Within LDA, In3GaTe4 (Pmmm) is found to have a DOS near E_F (about ±0.4 eV) of 0.400 states/eV per atom.